Simulation summary

Formula & System & Functional & Remark & log10 of net reaction events per site per second at 150 °C, disregarding competing reactions & log10 of net reaction events per site per second at 250 °C, disregarding competing reactions & log10 of net reaction events per site per second at 350 °C, disregarding competing reactions \\
\hline
bare molybdenum(110) & reaction [C4H9S]* + Ta(NtBu)(NMe2)3 → NMe2* + [C4H9S]Ta(NtBu)(NMe2)2 (Ta(NtBu)(NMe2)3 = (tert-butylimido)tris(dimethylamido)tantalum) at a full inhibitor layer of butanethiol (bound by BuSH → C4H9S* + ½ H2; 5.9 per nm²), less one molecule per cell,, 10 Pa gas pressure, 1.54 nm² cell & transition-state theory on rev-vdW-DF2//r2SCAN+rVV10 & not checked against measurements; a structure isn't fully relaxed; a surface atom is drawn up, over an unknown barrier; from a constrained structure, not a true saddle; its electronic state is in doubt; the final products' energy is unknown; with estimated vibrations & -79.3 & -65.3 & -55.8 \\